Calculations on a top Zn atom (originally bonded to 4 F and 1 O) carrying 1 en (en = ethylenediamine) on fluorinated wurtzite ZnO(10-10), with 11.9 F per nm² (1.34 nm² cell) with r²SCAN+rVV10 (remark: the surface is metastable, as it has a lower form) yield a Bader charge of the Zn atom of 1.34 e, a total Bader charge of the ligands of 0.32 e, an outward displacement of the Zn atom of 0.03 angstrom, a shortest zinc–surface bond length of 1.88 angstrom and a number of surface atoms still bonded to the Zn atom of 3. Calculations on a top Zn atom (originally bonded to 5 F) carrying 2 OCH3 (the surface has 2 F fewer) on (110) ZnF2 surface (periodic surface cell, 1.65 nm² in area) with r²SCAN+rVV10 yield a Bader charge of the Zn atom of 1.45 e, a total Bader charge of the ligands of -1.23 e, an outward displacement of the Zn atom of 0.04 angstrom, a shortest zinc–surface bond length of 1.97 angstrom and a number of surface atoms still bonded to the Zn atom of 3.